Computed values

compound; space group; system; method; remark; result
a-In–Ga–Zn–O with cation ratio In:Ga:Zn = 5:1:6; -; "In atom (bonded to 5 O and 1 H; to 5 O without the defect; 1.86 Å from the defect) at an O vacancy holding two H (charge 0; as two H on metals; the missing O was bonded to 4 Zn; nearest metals Zn at 1.9 Å, Zn at 1.9 Å, Zn at 1.9 Å, Zn at 2.2 Å and Ga at 3.5 Å)"; LAK on r2SCAN geometries; "such values missed their lab check, which had only other elements; a learned potential made the glass"; QCC C_Q for In-115 -223 MHz
amorphous In-Zn oxide (In:Zn = 2:1); -; "O atom (bonded to 2 In and 2 Zn; 3.31 Å from the defect) at an O vacancy (charge +2; the missing O was bonded to 2 In and 1 Zn; nearest metals In at 2.4 Å, Zn at 2.6 Å, In at 2.8 Å, In at 3.0 Å and In at 3.1 Å)"; DFT-r2SCAN; "such values missed their lab check; a learned potential made the glass"; "nuclear quadrupole coupling constant C_Q of ¹⁷O 2.49 MHz; asymmetry parameter η of the electric field gradient tensor 0.10"
monoclinic hafnium oxide; P21/c; carbon on the oxygen site paired with silicon on the hafnium site (CO–SiHf), O site surrounded by 4 Hf atoms averaging 2.20 Å away, m_tot(q = -1) = 1 μB, m_tot(q = -2) = 0 μB; HISS; "one charge is never the lowest (negative U); such values missed their lab check"; luminescence band width at 0 K for capture of an electron by the defect with charge -1 0.53 eV
indium zinc oxide (amorphous, 1 In per 2 Zn); -; "Zn atom (bonded to 4 O; 3.24 Å from the defect) at an O vacancy (charge +2; the missing O was bonded to 2 In and 2 Zn; nearest metals Zn at 2.2 Å, In at 2.5 Å, In at 2.6 Å, Zn at 2.7 Å and Zn at 3.1 Å)"; DFT-r2SCAN; "not checked against measurements; a learned potential made the glass; without the cell's charged background, about 0.2 eV higher per unit of positive charge; with the core hole its sign may differ"; "initial-state Zn 1s core-level shift (CLS) from the mean Zn binding energy in the defect-free film 0.14 eV; initial-state Zn 1s core-level shift (CLS) from the same atom's binding energy in the pristine structure 0.10 eV"
rhombohedral bismuth selenide; R-3m; nitrogen at an interstitial site (N_i); r2SCAN+rVV10; this charge state isn't settled; "shortest N–Se separation, defect charge +3 1.71 Å; shortest N–Se separation, defect charge +1 1.79 Å"
hexagonal La2O3; P-3m1; F on O's site next to N on O's site, charge 0, at a 6-fold site of O and a 4-fold site of O, Cs symmetry, local vibrational mode: the only one; HSE06 at r2SCAN's lattice; "its lab check passed, but had no case like this; may lie within the host's longitudinal optical band"; harmonic frequency ω 574 cm-1
isolated slab with 6 metal-atom layers built from bulk P21/c Hf0.5Zr0.5O2 in the (001) orientation; -; Hf and Zr in alternate planes, 2×1 cell, bare, doped with 1 Ba for Hf and 1 O vacancy per 53 Å² cell, dopants in the second cation layer at the face with the lower vacuum level before doping; r2SCAN+rVV10; not checked against measurements; "mean change on doping in the bond vectors of cation layer 1, counted from the face with the higher vacuum level before doping 0.02 Å; mean change on doping in the bond vectors of cation layer 2, counted from the face with the higher vacuum level before doping 0.02 Å; mean change on doping in the bond vectors of cation layer 3, counted from the face with the higher vacuum level before doping 0.05 Å; mean change on doping in the bond vectors of cation layer 4, counted from the face with the higher vacuum level before doping 0.14 Å; mean change on doping in the bond vectors of cation layer 5, counted from the face with the higher vacuum level before doping 0.60 Å; mean change on doping in the bond vectors of cation layer 6, counted from the face with the higher vacuum level before doping 0.81 Å"
reaction Ru(CH2CHCHCH2)(PhEt)* → Ru(CH2CHCCH2)(PhEt)* + H* on Ru(10-15) precovered with 5.9 CO per nm²; -; 1.69 nm² cell, PhEt: ethylbenzene; optB88-vdW//rev-vdW-DF2; "the same calculation in rev-vdW-DF2 missed its lab check on clean surfaces' barriers; any barrier to entering the layer is left out"; apparent activation energy relative to the gas-phase reactant -3.25 eV
reactant adduct in the vapor-phase protolysis step Sn(OH)Cl3 + H2O → Sn(OH)2Cl2 + HCl; -; 2S+1 = 1; PW6B95-D3(BJ)//ωB97X-D3(BJ); not checked against measurements; 298 K enthalpy referenced to the isolated reactants -39.0 kJ mol⁻¹
displacement of 4 H2O from [Zn(H2O)6]²⁺(aq) by C6H18N4(aq) to form [Zn(C6H18N4)(H2O)2]²⁺(aq); -; ligand, in any protonation state: triethylenetetramine; r2SCAN-D4/SMD//B3LYP-D4 with 12 explicit outer waters; "the same calculation in ωB97M-V/SMD missed its lab check; the method's mean absolute error on like measurements is 2.9 log units"; log stability constant (log₁₀ K) at 25 °C 14.7
cubic BN (F-43m) containing 2.7×10²¹ cm⁻³ substitutional Ge on N sites (3.12% site fraction); -; neutral dopant in a 3m configuration, repeated periodically, cell clamped at the dopant-free r2SCAN lattice, SO coupling ignored; DFT-r2SCAN; "not checked against measurements; another form is close in energy, and other methods may prefer it"; "calculated mean energy of the lowest minority-spin impurity band in the gap above the valence band edge 2.02 eV; calculated lower edge of the lowest minority-spin in-gap impurity band relative to the VBM 1.77 eV; calculated upper band edge of the lowest minority-channel dopant band within the bandgap, referenced to the VBM 2.30 eV; filling fraction of the lowest-lying minority-spin impurity band within the gap 100 %; germanium share of the lowest minority-spin impurity-derived band in the band gap 35 %; weight of the lowest minority-spin in-gap impurity band on the atoms neighboring Ge 28 %"
amorphous In-Ga-Zn oxide (In:Ga:Zn = 3:2:1); -; "In atom (bonded to 6 O; 3.66 Å from the defect) at interstitial H (charge -1; as H on metal; nearest metals In at 1.8 Å, Ga at 2.0 Å, Zn at 2.0 Å, Ga at 2.8 Å and Ga at 3.1 Å)"; DFT-r2SCAN; "such values missed their lab check, which had only other elements; a learned potential made the glass; usually not the lowest form at this charge"; "QCC C_Q for In-115 -138 MHz; asymmetry parameter η of the electric field gradient tensor 0.82"
zinc-blende InP; F-43m; K on In's site, charge -2, K relaxed off the site, no free-carrier scattering, 1e20 defects/cm³; HSE06 (partly with r2SCAN force constants) + T-matrix and Boltzmann transport; "the same calculation in r2SCAN missed its lab check on dopants that give free carriers; the defect's scattering is probably a little low"; phonon thermal conductivity at 300 K with defect-induced force-constant changes but no mass difference 17.7 W/m-K
Zn2SiO4 in non-crystalline form; -; reaction Zn-O + HCl → Zn-Cl + H-O of one molecule with one Zn-O bond, for one 1.87 Å bond chosen as representative, with 4 O around the Zn under attack and 1 Si plus 2 Zn around the leaving O, at 111° and 127° to the bond; PBE0-D3(BJ) on r2SCAN+rVV10 geometries; "the same calculation in r2SCAN+rVV10 missed its lab check on reaction energies; a learned potential made the glass; other bonds change too; the search is unsure in glasses with a metal; the molecule falls apart with no barrier; the attacked bond doesn't fully break; includes a lasting rearrangement of the glass"; energy of reaction from the separated gas molecule and glass, negative when energetically favored -0.10 eV
SiH3CH3 adsorbed on Ni-terminated δ-Ni2Si(100) (axes b < a < c) precovered with 7.6 CH3 per nm²; -; A = 1.05 nm²; rev-vdW-DF2; a rough estimate, and no saddle; E_barrier for adlayer penetration, from the gas phase 0.80 eV
(101) surface of α-cristobalite SiO2 with 4.9 Q³ silanols/nm²; -; "band of the O-H stretch of weakly hydrogen-bonded OH bonded to Si (the lower in wavenumber of 2 such; 2 modes per cell) at the reacting site after the step O-H* + RuCpEt(CO)2 → O-Ru(C5H5)(CO)2* + C2H6, simulation cell of 1.6 nm²"; r2SCAN+rVV10; "such values missed their lab check in r2SCAN+rVV10; the product may have lower forms"; "min. harmonic freq. in the band 3743 cm-1; position of the band's highest-lying mode in the harmonic approximation 3753 cm-1"
H filling a single Rh vacancy 0.5 Å beneath the MnP-type RhSi(011) surface with Si termination; -; b < a < c convention, H at the vacancy's side, vacancy formation taken into account; r2SCAN+rVV10 on rescaled rev-vdW-DF2 geometries; "the same calculation in rev-vdW-DF2 missed its lab check on pure metals; metastable, as the impurity lies lower away from the site"; "E_sub(H_Rh), references ½ H2 gas and solid Rh 2.08 eV; impurity segregation energy, E(this site) − E(same site type 3.3 Å deep) -0.85 eV"
indium zinc oxide (amorphous, 5 In per 1 Zn); -; "O atom (neighbours In at 2.08 Å (which has 5 O), In at 2.12 Å (5 O), In at 2.15 Å (6 O); 3.88 Å from the defect) at an O vacancy (charge 0; the missing O was bonded to 3 In; nearest metals In at 1.6 Å, In at 1.7 Å, In at 2.0 Å and In at 3.8 Å)"; r2SCAN with half a core hole; "such values missed their lab check; a learned potential made the glass"; "shift in the O K-edge absorption threshold with respect to the same atom without the defect -0.34 eV; O K-edge XAS centroid shift vs. the same atom in the defect-free structure 0.38 eV"
a-In–Ga–Zn–O with cation ratio In:Ga:Zn = 2:1:3; -; "O atom (bonded to 2 Ga and 1 Zn; to 1 In, 2 Ga and 1 Zn without the defect; 3.49 Å from the defect) at an O vacancy (charge +2; the missing O was bonded to 3 In and 1 Ga; nearest metals In at 2.2 Å, In at 2.3 Å, In at 2.5 Å, Ga at 2.6 Å and Ga at 3.1 Å)"; DFT-r2SCAN; "such values missed their lab check; a learned potential made the glass"; "nuclear quadrupole coupling constant C_Q of ¹⁷O -3.93 MHz; asymmetry parameter η of the electric field gradient tensor 0.81"
hexagonal Pd2Si (palladium silicide); P-62m; Sb impurity, Δμi ≤ 0 and vacancy E_f ≥ 0 as the only bounds on the rich limits, no limits from other compounds; PBEsol on r2SCAN geometries; "the same calculation in r2SCAN missed its lab check; this route is in doubt"; "activation energy for Pd-vacancy-mediated diffusion at equilibrium under Pd-rich conditions, referenced to the most stable site 6.00 eV; equilibrium activation energy for diffusion by the Pd vacancy mechanism, relative to its most stable site (Si-rich limit) 1.49 eV"
Ir substituting for one Si atom at a depth of 3.0 Å in Si-terminated NiSi2(111); -; -; r2SCAN+rVV10 on rescaled rev-vdW-DF2 geometries; the same calculation in rev-vdW-DF2 missed its lab check on pure metals; "E_sub (Ir replacing Si, solid Ir and Si as references) 0.37 eV; impurity segregation energy, E(this site) − E(same site type 4.6 Å deep) 0.30 eV"
monoclinic ZrO2; P21/c; Ga on Zr's site next to a vacancy of O, charge +2, spin 1/2, on the O site with 3 Zr at a mean 2.09 Å, about C1 symmetry, nucleus: Zr with 7 O at 2.04 to 2.30 Å, 4.47 Å from the atom with the most spin; PBEsol on HSE06 geometries; the isotropic part lacks core polarization; anisotropic component (A∥ − A_iso)/2 of the ⁹¹Zr hyperfine tensor -1.34 MHz
Si diffusion in fcc Cu along the Σ3 (111) symmetric tilt grain boundary with tilt axis [1-10]; -; -; DFT-PBEsol; the same calculation in r2SCAN missed its lab check; "Q ∥ [1-10] (incl. any defect formation) 1.88 eV; Q ∥ [11-2] (incl. any defect formation) 1.88 eV; activation energy in the easiest direction minus the bulk value 0.01 eV; activation energy in the easiest direction minus the bulk value, plus the segregation energy -0.01 eV"
am-Ga2O3; -; "H atom (of a hydroxyl; nearest O at 1.035 and 1.44 Å; its O has Ga at 1.89 Å (which has 4 O), Ga at 2.00 Å (4 O)) at an O vacancy holding two H (charge +2; as one H on metal and a hydroxyl; the missing O was bonded to 3 Ga; nearest metals Ga at 1.8 Å, Ga at 1.8 Å, Ga at 2.3 Å, Ga at 2.9 Å and Ga at 3.3 Å)"; LAK on r2SCAN geometries; "such values missed their lab check, which had only other elements; a learned potential made the glass"; "nuclear quadrupole coupling constant C_Q of ²H 0.122 MHz; asymmetry parameter η of the electric field gradient tensor 0.17"